Simulation summary

We ran r2SCAN with half a core hole on an O atom (of a hydroxyl; neighbours In at 2.12 Å (which has 5 O), Zn at 2.17 Å (5 O), In at 2.37 Å (6 O); H at 0.973 Å; 0.97 Å from the defect) at interstitial H (charge +1; as a hydroxyl; nearest metals Ga at 2.6 Å, Zn at 2.7 Å, In at 2.7 Å, In at 3.0 Å and In at 3.0 Å) in a-InGaZnO4 model prepared by cooling at 270 K/ps (broadening of 1 eV, energy axis shifted so the ZnO peak matches experiment) (remark: not checked against measurements; a learned potential made the glass; includes a lasting rearrangement of the glass) and found that its peak cross-section of the O K-edge absorption (1st of 3 peaks) is 0.71 Mb, its peak cross-section of the O K-edge absorption (2nd of 3 peaks) is 1.25 Mb and its peak cross-section of the O K-edge absorption (3rd of 3 peaks) is 0.64 Mb.